First-principles data

Task: estimate the r²SCAN+D3(BJ) result for ZnSn₃O₄ (I4mm) (remark: without LO-TO splitting).
Answer: top zone-centre optical mode 589 cm⁻¹